Simulation summary

At the PBE level, ordered Hf0.75Zr0.25N (Cmmm) (+1% equibiaxial strain in (001)) shows a DOS within ~0.2 eV of E_F of 0.328 states/eV per atom, a strain energy E_s of 3.645 meV/atom and a mean biaxial stress (tension positive) of 4.926 GPa.
At the PBEsol level, Sr2TiNbO6 (P4/mmm) (+2.4% uniaxial strain along [110]) shows a DOS within ~0.2 eV of E_F of 0.194 states/eV per atom, a strain energy E_s of 5.093 meV/atom and a tension-positive uniaxial stress of 5.694 GPa.
At the optB86b-vdW level, AlCu3Pd3Fe (P-4m2) shows a DOS within ~0.2 eV of E_F of 0.607 states/eV per atom, a spin polarisation near the Fermi level of -62.47 % and a largest on-site spin moment of 3.040 μB.
At the PBEsol level, a nanosheet of CdSiSeTe2 (uniaxial strain ε_yy = +0.5%, y in-plane and ⊥ shortest lattice vector) (remark: doubtful) shows a DOS within ~0.2 eV of E_F of 0.359 states/eV per atom.
At the PBEsol level, rhombohedral perovskite CuLaO3 shows a DOS within ~0.2 eV of E_F of 0.278 states/eV per atom.
At the PBEsol level, C15 Al2Ca (ε_biax = +3% in the (001) plane, all other strains zero) shows a DOS within ~0.2 eV of E_F of 0.469 states/eV per atom, a strain energy E_s of 16.24 meV/atom and a mean biaxial stress (tension positive) of 3.866 GPa.
At the PBE level, Zr2AgNi (P4/mmm) shows a DOS within ~0.2 eV of E_F of 1.069 states/eV per atom and a mean carrier speed at the Fermi energy of 3.941 10⁵ m/s.
At the PBE level, C15 TaV2 (Fd-3m) (+2.4% biaxial strain in the (001) plane) shows a DOS within ~0.2 eV of E_F of 1.272 states/eV per atom, a strain energy E_s of 9.794 meV/atom and a mean biaxial stress (tension positive) of 4.724 GPa.
According to revPBE, ZrHf2Y (Pmm2) (under uniaxial strain of +3.6% in the [001] direction, other dimensions fixed) has a DOS within ~0.2 eV of E_F of 0.943 states/eV per atom, a mean carrier speed at the Fermi energy of 2.608 10⁵ m/s, a strain energy E_s of 12.09 meV/atom and a tension-positive uniaxial stress of 4.146 GPa.
According to r2SCAN+rVV10, Zr2Te2SeS (P3m1) has a DOS within ~0.2 eV of E_F of 0.181 states/eV per atom.
According to revPBE, 211 MAX phase Zr2CAl has a DOS within ~0.2 eV of E_F of 0.330 states/eV per atom.
At the LDA level, TaMo2 (Fmmm) (+0.75% biaxial strain in the (001) plane) shows a DOS within ~0.2 eV of E_F of 0.541 states/eV per atom.
According to PBE, L10 ZnPd (P4/mmm) has a DOS within ~0.2 eV of E_F of 0.225 states/eV per atom and a mean carrier speed at the Fermi energy of 10.49 10⁵ m/s.
According to LDA, ordered Hf0.5Ti0.5Si (P21/m) (+2.4% equibiaxial strain in (001)) has a DOS within ~0.2 eV of E_F of 0.298 states/eV per atom.
According to r2SCAN, ordered Mg0.5Zn0.5 (P-6m2) (+1.5% equibiaxial strain in (0001)) has a DOS within ~0.2 eV of E_F of 0.289 states/eV per atom, a mean carrier speed at the Fermi energy of 11.44 10⁵ m/s, a strain energy E_s of 2.496 meV/atom and a mean biaxial stress (tension positive) of 1.394 GPa.
At the PBEsol level, MoCrN2 (P-3m1) (+2% equibiaxial strain in (0001)) shows a DOS within ~0.2 eV of E_F of 0.683 states/eV per atom, a mean carrier speed at the Fermi energy of 4.238 10⁵ m/s, a strain energy E_s of 14.81 meV/atom and a mean biaxial stress (tension positive) of 13.08 GPa.
At the PBE level, AlCu2Ir (P4/mmm) shows a DOS within ~0.2 eV of E_F of 0.545 states/eV per atom and a mean carrier speed at the Fermi energy of 4.265 10⁵ m/s.
According to PBEsol, VNbN2 (P4/mmm) has a DOS within ~0.2 eV of E_F of 0.711 states/eV per atom and a mean carrier speed at the Fermi energy of 4.801 10⁵ m/s.
According to PBEsol, Ba2TaTiO6 (P4/mmm) has a DOS within ~0.2 eV of E_F of 0.209 states/eV per atom.
At the TPSS level, ordered Ta0.75Nb0.25C (C2/m) shows a DOS within ~0.2 eV of E_F of 0.334 states/eV per atom.
At the PBE level, WCuSr2O6 (Fm-3m) shows a DOS within ~0.2 eV of E_F of 0.400 states/eV per atom.
At the PBE level, AlGaMn4B4 (C2/m) (+1.5% equibiaxial strain in (010)) shows a DOS within ~0.2 eV of E_F of 0.559 states/eV per atom, a spin polarisation near the Fermi level of 22.63 %, a largest on-site spin moment of 0.484 μB, a strain energy E_s of 5.506 meV/atom and a mean biaxial stress (tension positive) of 6.794 GPa.
At the PBE level, Bi-V shows a DOS within ~0.2 eV of E_F of 0.644 states/eV per atom and a mean carrier speed at the Fermi energy of 13.73 10⁵ m/s.
At the PBE level, Fe2BSb (P21) (+0.75% equibiaxial strain in (001)) shows a DOS within ~0.2 eV of E_F of 0.659 states/eV per atom, a spin polarisation near the Fermi level of -39.67 %, a largest on-site spin moment of 2.320 μB, a strain energy E_s of 0.848 meV/atom and a mean biaxial stress (tension positive) of 1.349 GPa.